When Nb4Ti2C3 [#164] is calculated with r²SCAN+SOC, the energy of formation is -0.65 eV/atom. We ran TM on TiWInC [P63mc] and found that its energy of formation is -0.42 eV/atom. When TiTa2Mo3 [Cmm2] is calculated with r2SCAN, the energy of formation is -0.02 eV/atom. We ran BEEF-vdW on ZnCdGe [#63] (remark: doubtful: it relaxed to a cell whose proportions differ from the given one's by over 8%) and found that its energy of formation is 0.16 eV/atom. When PdYAs [#187] is calculated with LDA, the energy of formation is -1.20 eV/atom. We ran SG4 on Sn3CaTe4 [#221] and found that its energy of formation is -0.62 eV/atom. We ran MS-PBEl on CdZn2Mg2O5 [#8] and found that its energy of formation is -1.74 eV/atom. When LaCa [#164] is calculated with r²SCAN-L, the energy of formation is 0.03 eV/atom.